Within PET-MAD-S 1.6 (machine-learned potential), WTiCSi (space group No. 160) is found to have a volume of 12.9 Å³ per atom.